Computed values

* Ba2TeSe5 (Cm): DFT (r2SCAN) E_g (r2SCAN, no SOC) 0.66 eV
* HgH2SCl2 (Cmc21): r2SCAN+rVV10 mean Bader atomic volume of mercury 21.7 Å3, mean Bader atomic volume of hydrogen 4.7 Å3, mean Bader atomic volume of sulfur 23.9 Å3, mean Bader atomic volume of chlorine 28.9 Å3
* TiPdP (Pnma): DFT (r2SCAN) Ti 3d partial density of states at the Fermi level per eV per Ti atom 1.03, Pd 4d partial density of states at the Fermi level per eV per Pd atom 0.17, P 3p partial density of states at the Fermi level per eV per P atom 0.090
* Fe5P6TeO24 (P1): r2SCAN+U occupation n_3d per Fe atom 5.8, barycentre of the filled part of the Fe 3d band referenced to the valence band edge E_v -5.45 eV, occupation n_3p per P atom 1.0, barycentre of the filled part of the P 3p band referenced to the valence band edge E_v -6.31 eV, occupation n_5s per Te atom 1.4, barycentre of the filled part of the Te 5s band referenced to the valence band edge E_v -9.90 eV
* Hf2ZrSn (P4/mmm): DFT (r2SCAN) Hf 5d partial density of states at the Fermi level per eV per Hf atom 0.72, Zr 4d partial density of states at the Fermi level per eV per Zr atom 1.10, Sn 5s partial density of states at the Fermi level per eV per Sn atom 0.017, Sn 5p partial density of states at the Fermi level per eV per Sn atom 0.32
* Sc5ZrAl3 (P63/mcm): DFT (r2SCAN) K_0 78 GPa
* Rb2OSeCl4 (Cmcm): r2SCAN+rVV10 shifted to the HSE06 gap direct-transition absorption onset at α = 1 × 10⁴ cm⁻¹ 4.15 eV, calculated optical absorption onset relative to E_g 0.16 eV, direct-transition absorption onset at α = 10 × 10⁴ cm⁻¹ 4.20 eV, direct absorption coefficient at 589 nm 0.00 per μm, ideal PCE at 0.5 μm absorber thickness (direct transitions only) 0.0 %
* KCdSeF (P63mc): r2SCAN+rVV10 effective hole mass parallel to the ab plane 0.56 m₀
* AuSb3 (R-3m): r2SCAN+rVV10 maximum ρλ over the transport axes 9.06 ×10⁻¹⁶ Ω m²
* Sr2Au17 (R-3m): DFT (r2SCAN) Au–Au nearest-neighbor distance 2.78 angstrom, minimum strontium–gold bond distance d_min 3.33 angstrom
* FeCo6 (I4/mmm): DFT (r2SCAN) (remark: metallic, and in good metals electrons carry most of the heat) bulk-to-shear modulus ratio 1.87, speed of sound (longitudinal) 6.32 km s⁻¹, S-wave velocity V_S 3.53 km s⁻¹, average sound velocity 3.93 km s⁻¹, Debye temperature θ_D 525 K, minimum lattice thermal conductivity κ_min 1.5 W/(m K)
* Fr6BaCl8 (Fm-3m): DFT (r2SCAN) E_g (r2SCAN, no SOC) 5.11 eV